First-principles data

| crystal | space group | case | functional | remark | result |
|---|---|---|---|---|---|
| HfZr<sub>3</sub>NbN<sub>5</sub> | Imm2 | - | SevenNet-l3i5 (machine-learned potential) | without LO-TO splitting | highest optical phonon frequency at Γ 511 cm⁻¹ |
| Ga3AlSb4 | I222 | - | PBEsol | - | DOS near E<sub>F</sub> (about ±0.4 eV) 0.386 states/eV per atom |
| RbCsAu<sub>4</sub>AsP | F222 | - | rMGGAC | doubtful | optical extinction coefficient at a wavelength of 589 nm 1.197 |
| CsVS2O8 | P-3 | neutral O vacancy (2-fold site), 36-atom cell | HSE06 | - | theoretical electronic gap between occupied and empty levels 2.802 eV; cell spin magnetic moment 6 Bohr magnetons; maximum spin magnetic moment on a single atom 1.652 Bohr magnetons |
| YCu<sub>2</sub>Zn<sub>3</sub> | P6/mmm | Sc incorporated on the Y sublattice (ScY), site fraction 1/6 | vdW-DF2 | - | DOS near E<sub>F</sub> (about ±0.4 eV) 0.464 states/eV per atom |
| LaAg<sub>2</sub>Zn<sub>2</sub> | - | (100)-oriented slab, film thickness ~8 Å, plane indexed on the ordered lattice | SOGGA | - | E<sub>vac</sub> − E<sub>F</sub> 3.56 eV |
| Rh₂DySi₂ | I4/mmm | - | HSE06 | - | theoretical VBM–CBM gap 0.00 eV |
| CoPd<sub>3</sub>(11-20) slab | R-3m | 4.0 Å thin film | PBEsol | - | mean nearest-neighbour distance 2.500 angstrom; distance between the top and bottom atomic planes of the slab 2.647 angstrom; minimum interatomic distance 2.179 angstrom |
| Ca2FeN2 | C2/m | (001) surface, 16.9 Å film | PBEsol | not the ground state | mean nearest-neighbour distance 2.008 angstrom; distance between the top and bottom atomic planes of the slab 15.53 angstrom; minimum interatomic distance 1.738 angstrom |
| In2Ga3As3Sb2 | Cm | - | r²SCAN | - | theoretical electronic gap between occupied and empty levels 0.000 eV |
| Pb<sub>7</sub>F<sub>12</sub>Cl<sub>2</sub> | P-6 | neutral F vacancy (VF) (1-fold site), relative to the pure elements, supercell of 42 atoms | r²SCAN | - | defect formation energy 5.26 eV |
| Co2Si-type Pd<sub>2</sub>Sn | - | - | r²SCAN | - | cell volume per atom 16.9 Å3/atom |
| Ir<sub>2</sub>NiO<sub>6</sub>(001) slab | P4<sub>2</sub>/mnm | 9.2 Å thin film | PBEsol | - | E<sub>vac</sub> − E<sub>F</sub> 5.14 eV |
| Ca<sub>6</sub>NiSb<sub>2</sub>(10-10) slab | P-62m | 7.1 Å thin film | r²SCAN | - | E<sub>vac</sub> − E<sub>F</sub> 2.83 eV |
| Ba<sub>2</sub>SnBiO<sub>6</sub> | Fm-3m | - | OFR2 | - | formation energy -2.11 eV per atom |
| Y2FeC4 | Ibam | - | PBEsol+DMFT | - | maximum PM-phase persistent d-shell moment 0.071 Bohr magnetons; largest instantaneous d-shell magnetic moment 1.722 Bohr magnetons |